Calculated properties

compound, symmetry, system, theory, remark, ω_max(Γ) [cm^-1]
ordered KBr0.5I0.5, R-3m, -, r²SCAN, without LO-TO splitting, 136
palladium ditelluride, Pnnm, -, r²SCAN, without LO-TO splitting, 145
MgAg2SiSe4, I-42m, +3% uniaxial strain along [001], PET-MAD-S 1.6 (machine-learned potential), without LO-TO splitting, 413
Li2GeSSe2, Imm2, -, PET-MAD-S 1.6 (machine-learned potential), without LO-TO splitting, 376